Computed values

Crystal & Space group & System & Method & Result \\
\hline
HfRh2Ag & P4/mmm, No. 123 & neutral silver vacancy (V_{Ag}), periodic cell with 32 atoms & GGA-PBEsol & D(E) averaged from about 0.4 eV below to about 0.4 eV above E_F 0.875 states/eV per atom \\
GeSiCSn & Pmc21, No. 26 & phosphorus substituting for silicon (P_{Si}), site fraction 1/8 & HSE & D(E) averaged from about 0.4 eV below to about 0.4 eV above E_F 0.109 states/eV per atom \\
AgCuGa & P-6m2, No. 187 & zinc substituting for gallium (Zn_{Ga}), site fraction 1/12 & HSE & D(E) averaged from about 0.4 eV below to about 0.4 eV above E_F 0.230 states/eV per atom \\
triclinic La2W2O9 & - & europium substituting for lanthanum (Eu_{La}) (site 1 of 2), site fraction 1/4 & r²SCAN & net spin magnetisation per cell 6 μB; maximum spin magnetic moment on a single atom 5.924 μB \\
Ru6Ta5MoNi4 & Fmm2, No. 42 & - & HSE & calculated band gap E_g 0.00 eV \\
ordered Cs0.2Rb0.8I & Immm, No. 71 & (100) facet, slab thickness = 7.8 Å & HISS+SOC & IP 5.75 eV \\
ordered In0.2Ga0.2Al0.6Sb & Cm, No. 8 & - & GGA-PBEsol & longitudinal wave velocity of the polycrystalline aggregate 4.261 km s⁻¹; shear sound speed (polycrystalline) 2.383 km s⁻¹; Debye characteristic temperature from elastic data 253.8 K \\
BaTaSe3 & P63/mmc & - & BEEF-vdW & D(E) averaged from about 0.4 eV below to about 0.4 eV above E_F 0.388 states/eV per atom \\
V2Al & I4/mmm & - & PET-MAD-S 1.6 (machine-learned potential) & V/N 14.1 Å^3/atom \\
scheelite-type sodium perrhenate & - & (001) facet, slab thickness = 5.8 Å & r²SCAN & calculated band gap E_g 4.07 eV \\
RbNa2ReO4 & I-4, No. 82 & - & GGA-PBEsol & G_Hill 18.14 GPa; Hill Young's modulus E_H 47.31 GPa; elastic stiffness constant C11 86.82 GPa; elastic stiffness constant C12 25.12 GPa; elastic stiffness constant C13 32.63 GPa; elastic stiffness constant C33 37.75 GPa \\
La2RuNi3As4 & C222, No. 21 & gallium substituting for arsenic (Ga_{As}) (site 2 of 3), site fraction 1/12 & SevenNet-0 (machine-learned potential) & energy of substitution 0.35 eV \\